When Bi1 O6 P1 Sr2 (Cmc21) is calculated with DFT (PBEsol), the formation energy is -2.6 eV/atom.